formula & symmetry & system & theory & result \\
\hline
LaIrGa$_{3}$ & #107 & - & mBEEF & average DOS within approximately ±0.2 eV of the Fermi level 0.567 states/eV per atom \\
PdNi2Al & P4/mmm & at 2.5 GPa & DFT-HSE06 & average DOS within approximately ±0.2 eV of the Fermi level 0.232 states/eV per atom; spin polarization ratio near the Fermi energy 4.85 %; max. atomic spin moment m$_{s}$ 0.765 Bohr magnetons \\